Simulation summary

Si(100)-(2×1), with one H on each dimer atom, etch step (*Si)2(*SiH)Si(OCH3) + H2O(g) → (*Si)2Si(OCH3)(OH) + *SiH2 (H2O breaking the Si-Si dimer bond), 1.18 nm² cell by r2SCAN+rVV10 (remark: not checked against measurements) -> adsorption energy before reaction (negative if bound) -0.36 eV, reaction energy (from the separated reactants to the product) -1.06 eV
α-cristobalite SiO2(101) with 4.9 Si-H per nm², etch step (*O)3SiH + HCl(g) → (*O)3SiCl + H2(g) (HCl replacing H), 1.63 nm² cell by HSE06-D3(BJ)//r2SCAN+rVV10 with a CCSD(T) cluster correction (remark: not checked against measurements) -> adsorption energy before reaction (negative if bound) -0.23 eV, reaction energy (from the separated reactants to the separated products) -0.90 eV, reaction energy (from the separated reactants to the adsorbed products, before desorption) -0.97 eV, desorption energy of the gaseous product 0.07 eV